formula & space group & case & method & remark & result & expt. \\
\hline
CuSr$_{2}$O$_{3}$ & Immm & [001] axis strained by +2%, remaining dimensions unchanged & r2SCAN & - & wavenumber of the lowest-lying optical phonon at the Brillouin zone centre (negative if imaginary) 115.2 1/cm & - \\
MoHfGe & Pnma & +1.5% (100) biaxial strain & HISS & - & cell volume per atom 17.1 Å³/atom & - \\
AlPtRuMg & F-43m & - & PBEsol & - & cell volume per atom 14.0 Å³/atom & - \\
Sn2GeSiO8 & C2/m & - & PBEsol & without LO-TO splitting & highest-frequency Γ mode without LO–TO splitting 800 1/cm & - \\
IrPSe & Pmn2$_{1}$ & - & HSEsol & - & computed minimum vertical band gap 2.168 eV & - \\
GaCuRhTi & F-43m & -2.4% (111) biaxial strain & r2SCAN & without LO-TO splitting & highest-frequency Γ mode without LO–TO splitting 258 1/cm & - \\
GeBi2Te4 & R-3m & -3.6% uniaxial strain along [1-100] & HSE06 & - & computed minimum vertical band gap 0.984 eV & unstrained GeBi2Te4 (R-3m): band gap 0.18 eV \\
Li$_{2}$NaKTe$_{2}$ & P4mm & - & WC & - & m$_{e}$* 0.24 mₑ & - \\